Computed values

Crystal & Space group & Case & Theory & Remark & Result \\
\hline
GaN & - & P substitutional on N neighboring a B substitutional on Ga, charge 0, Cs symmetry, local vibrational mode: the highest of 7 & DFT-r2SCAN & - & harmonic wavenumber 838 cm-1; harmonic wavenumber (¹⁰B in place of ¹¹B at the defect's B) 867 cm-1 \\
α-cristobalite SiO2(101) with 4.9 single silanols per nm² & - & band of the C-H stretch of CH bonded to two C and Ru (the lower in wavenumber of 2 such; 3 modes per cell) at the reacting site after the step Ru(chd)(CO)3 → Ru(chd)(CO)2* + CO (chd = 1,3-cyclohexadiene), 1.6 nm² cell & r2SCAN+rVV10 & such values missed their lab check in r2SCAN+rVV10; the product may have lower forms & harmonic wavenumber (intensity-weighted mean) 3121 cm-1; anharmonic wavenumber (Morse estimate) 2991 cm-1; harmonic wavenumber with D in place of H 2301 cm-1 \\
AlAs & - & missing As atom neighboring a C substitutional on As, charge 0, Cs symmetry, local vibrational mode: the 3rd highest of 11 found about its light atoms, mainly a stretch of Al-C & HSE06 at r2SCAN's lattice & the defect has a further local mode, which wasn't calculated & harmonic wavenumber (64-site cell, one k-point) 579 cm-1 \\
bare W(110) & - & band of the antisymmetric W-O stretch of O bonded to Mo and two W (one mode per cell) at the reacting site after the step MoO2Cl2 → MoO2Cl* + Cl*, 1.1 nm² cell & r2SCAN+rVV10 & such values missed their lab check in r2SCAN+rVV10; the product may have lower forms & harmonic wavenumber 320 cm-1 \\
3C-SiC & F-43m & B on Si's site next to interstitial H, 3C polytype, charge 0, C3v symmetry, local vibrational mode: the highest of 2, mainly a stretch of C-H & HSE06 at r2SCAN's lattice & - & harmonic wavenumber 3169 cm-1 \\
Si(001)-2×1 with all other surface sites capped by Cl & - & band of the Si-H stretch of SiH bonded to two Cl and Si (one mode per cell) at the reacting site after the step SiHCl3(g) → SiHCl2* + Cl* (at the two atoms of one dimer (bare Si and bare Si)), simulation cell of 2.4 nm² & r2SCAN+rVV10 & the product may have lower forms & harmonic wavenumber 2236 cm-1; anharmonic wavenumber (Morse estimate) 2157 cm-1; harmonic wavenumber with D in place of H 1608 cm-1 \\
AlN & - & native N interstitial neighboring an Y substitutional on Al, charge +2, C1 symmetry, local vibrational mode: the only one, mainly a stretch of N-N & PBEsol at r2SCAN's lattice & - & harmonic wavenumber 1710 cm-1 \\
hydroxylated monoclinic HfO2(-111), with 2.3 terminal OH and 2.3 bridging OH per nm² & - & band of the antisymmetric C-H stretch of CH3 bonded to C (2 modes per cell) at the reacting site after the step O-H* + Si(nPr)Cl3 → O-Si(nPr)Cl2* + HCl, 1.3 nm² cell & r2SCAN+rVV10 & such values missed their lab check in r2SCAN+rVV10; the product may have lower forms & harmonic wavenumber (intensity-weighted mean) 3087 cm-1; anharmonic wavenumber (Morse estimate) 2957 cm-1; harmonic wavenumber with D in place of H 2286 cm-1 \\
hydroxylated bixbyite Y₂O₃(111) slab carrying 3.1 bridge-bonded OH per nm² & - & band of the bend of OH bonded to three Y (the lower in wavenumber of 2 such; one mode per cell) at the reacting site before the step O-H* + SiMe3(NMe2) → O-SiMe3* + HNMe2, simulation cell of 1.9 nm² & DFT-PBEsol & such values missed their lab check in r2SCAN+rVV10 & harmonic wavenumber 464 cm-1 \\
β-Si3N4(0001) with 6.0 NH2 and 6.0 NH per nm² & - & band of the free N-H stretch of hydrogen-bonded NH2 bonded to Si (the higher in wavenumber of 2 such; one mode per cell) at the reacting site before the step N-H* + N-Hf(NH2)3* → (N)2Hf(NH2)2* + NH3 (earlier: HfCl4 binds at N-H and loses Cl as HCl, then NH3 replaces the grafted group's Cl with NH2, releasing HCl (three times)), 1.5 nm² cell & r2SCAN+rVV10 & such values missed their lab check in r2SCAN+rVV10 & harmonic wavenumber 3558 cm-1; harmonic wavenumber with D in place of H 2609 cm-1 \\
bare Ru(0001) surface & - & band of the C-H stretch of CH bonded to two C and Ru (4 modes per cell) at the reacting site before the step C5H5* + H* → CpH (earlier: CpH dissociates at a bond to H), simulation cell of 1.0 nm² & DFT-PBEsol & such values missed their lab check in r2SCAN+rVV10 & harmonic wavenumber (intensity-weighted mean) 3096 cm-1 \\
a-InGaZnO₄ with 6.9 surface OH sites per nm² & - & gain peak (mostly the umbrella of CH3 bonded to Si) in the infrared difference spectrum (after less before, reacting groups only, field normal to the surface, 20 cm-1 line width) of the step O-H* + SiMe3(NMe2) → O-SiMe3* + HNMe2, simulation cell of 1.2 nm² & r2SCAN+rVV10 & such values missed their lab check in r2SCAN+rVV10; one small patch, and a learned potential made the glass; the product may have lower forms & harmonic wavenumber 1257 cm-1 \\
zinc-blende CdTe & F-43m & P on Te's site next to P on Te's site, charge +2, C1 symmetry, local vibrational mode: the 3rd highest of 7 found about its light atoms, shared by the defect's P and P & PBEsol at r2SCAN's lattice & - & harmonic wavenumber (64-site cell, one k-point) 307 cm-1 \\
C & No. 227 & substitutional Si dopant neighboring a substitutional N dopant, charge -1, Cs symmetry, local vibrational mode: the 2nd highest of 2 & PBEsol at r2SCAN's lattice & - & harmonic wavenumber 1353 cm-1 \\
2H-WS2 & P63/mmc & Cl on S's site next to interstitial H, 2H polytype, at the measured lattice, charge 0, Cs symmetry, local vibrational mode: the 2nd highest of 6, a bend or wag of H across its bonds to W and Cl & RPBE & - & harmonic wavenumber 734 cm-1 \\
bare Mo(110) surface & - & band of the C-C stretch of CH3 bonded to C (mixed with the bend of CH bonded to two C and O; rock of CH3 bonded to C; the higher in wavenumber of 2 such; one mode per cell) at the reacting site after the step AlMe2(OiPr) → AlMe(OiPr)* + Me*, simulation cell of 1.1 nm² & r2SCAN+rVV10 & such values missed their lab check in r2SCAN+rVV10; the product may have lower forms & harmonic wavenumber 1148 cm-1; harmonic wavenumber with D in place of H 888 cm-1 \\
InP & - & native P interstitial, charge +1, Cs symmetry, local vibrational mode: the 4th highest of 7 found about its light atoms, mostly of atoms other than the defect's P, in a phonon gap & DFT-r2SCAN & its lab check passed, but had no case like this & harmonic wavenumber 286 cm-1 \\
clean Ge(001)-(2×1) surface & - & band of the bend of GeH bonded to three Ge (2 modes per cell) at the reacting site after the step PH3(g) → PH2* + H* (at the two atoms of one dimer (bare Ge and bare Ge)), simulation cell of 2.6 nm² & rev-vdW-DF2 & the product may have lower forms & harmonic wavenumber (intensity-weighted mean) 523 cm-1 \\